Calculated properties

Sr2LaInS4 [P4/mmm] / r²SCAN+rVV10 / cell volume per atom 26.3 Å^3/atom
MnB2O4 [I-4] / harmonic phonons (r²SCAN+U, with PBE+U's Born charges) / lowest ω_opt(Γ) (r2SCAN+U, < 0 if imaginary) 176 cm⁻¹ / highest Γ-point phonon frequency without LO-TO splitting (r2SCAN+U) 984 cm⁻¹ / r2SCAN+U frequency of the lowest cell-doubling zone-boundary phonon (imaginary modes listed as negative) 68 cm⁻¹ / largest imaginary phonon frequency (r2SCAN+U, reported as negative, 0 if none) 0 cm⁻¹ / maximum phonon frequency (r2SCAN+U) 1157 cm⁻¹ / average vibrational frequency from r2SCAN with a Hubbard U correction 591 cm⁻¹
YNiPt2 [P63/mmc] / r2SCAN / formation energy from the elements -0.77 eV atom⁻¹
hexagonal Th₇Fe₃ [P6₃mc, No. 186] / r2SCAN / energy by which the lowest altermagnetic ordering is favored over its best non-AM competitor 5.4 meV per magnetic atom / largest altermagnetic band splitting 0.11 eV / current spin polarization along the optimal direction 0.0 %